HISS+SOC run on Si6CGe5 in C2 finished: calculated VBM–CBM gap = 0.94 eV
HSE06+D3 run on γ′-GaSe finished: calculated VBM–CBM gap = 1.76 eV [experiment: GaSe (phase not stated): band gap = 2.1 eV (indirect)]
HISS run on CaPtSiGe2 in I4mm, (110) biaxial strain, ε_∥ = +2.4%, ε_⊥ = 0 finished: calculated VBM–CBM gap = 0.00 eV
DFT-LDA run on full-Heusler FeCo2Sn finished: calculated VBM–CBM gap = 0.00 eV
N12-SX run on RbMgRhCl6 in P312 finished: calculated VBM–CBM gap = 3.73 eV
DFT-LDA run on AuInS2 in I-42d, in the unit cell of AgInS2 finished: calculated VBM–CBM gap = 0.00 eV
HSE06+D3(BJ) run on K3Ga3S3Te2Se in P31m, in the unit cell of Tl3Ga3S3Te2Se (remark: doubtful: a control may not isolate what it is meant to, or may not be quite as described) finished: calculated VBM–CBM gap = 1.13 eV
MVS run on Mo3Co in Cmmm finished: calculated VBM–CBM gap = 0.00 eV
HSE06 hybrid DFT run on MoO2Br2 in Cc finished: calculated VBM–CBM gap = 2.11 eV
HISS run on YAl3O6 in R3 finished: calculated VBM–CBM gap = 8.13 eV
HSE12 run on Sc3VO4Cl4 in Fmm2 finished: calculated VBM–CBM gap = 4.15 eV
r2SCAN meta-GGA run on MgSb4O8 in P-1, in the unit cell of MgBi4O8 finished: calculated VBM–CBM gap = 1.77 eV
LDA+U run on BaFeO3 in Pm-3m, (001) biaxial strain, ε_∥ = -2.25%, ε_⊥ = 0 finished: calculated VBM–CBM gap = 0.00 eV
r2SCAN meta-GGA run on ZrHf2S2Se4 in P-3m1 finished: calculated VBM–CBM gap = 0.60 eV
MS2 run on LiTaRuGe in F-43m, in the unit cell of LiTaRuSi finished: calculated VBM–CBM gap = 0.64 eV
WC run on ordered Nb0.5Ta0.5WSi in Fmm2, in the unit cell of HfTaW2Si2 finished: calculated VBM–CBM gap = 0.00 eV
HSE06 hybrid DFT run on SrAg2S2 in I4_1/amd, ε_[110] = +2%, uniaxial finished: calculated VBM–CBM gap = 3.00 eV
PBE0-1/3 run on CsNdO2 in R-3m, at a pressure of 8 GPa (remark: doubtful) finished: calculated VBM–CBM gap = 2.82 eV
DFT (PBEsol) run on Ba6ZrO8 in Fm-3m finished: calculated VBM–CBM gap = 2.67 eV
DFT-LDA run on ordered Y3ZnAl1.5In0.5 in I4mm finished: calculated VBM–CBM gap = 0.00 eV
B3PW91 run on Cu3PS4 in Pmn21 finished: calculated VBM–CBM gap = 2.64 eV
DFT-LDA run on Na4H2O2BrCl in Pm, ε_[010] = -3%, uniaxial finished: calculated VBM–CBM gap = 3.45 eV
mBEEF run on TiSnO4 in I-4m2, +3% (001) biaxial strain finished: calculated VBM–CBM gap = 2.64 eV
DFT-LDA run on WMo2Cr in F-43m finished: calculated VBM–CBM gap = 0.00 eV